Simulation summary

DFT-r2SCAN gives antiperovskite Mn$_{3}$NPd a mean linear thermal expansivity at 100 K of 7.2 10⁻⁶/K, a mean linear thermal expansivity at 200 K of 10.7 10⁻⁶/K, a mean linear thermal expansivity at 300 K of 12.2 10⁻⁶/K, a mean linear thermal expansivity at 400 K of 12.8 10⁻⁶/K, a mean linear thermal expansivity at 500 K of 13.2 10⁻⁶/K and a mean linear thermal expansivity at 700 K of 13.4 10⁻⁶/K. r2SCAN+rVV10 gives AsSbTe$_{3}$ (space group Pnma, No. 62) (remark: without LO-TO splitting) a highest optical phonon frequency at Γ of 197 cm-1.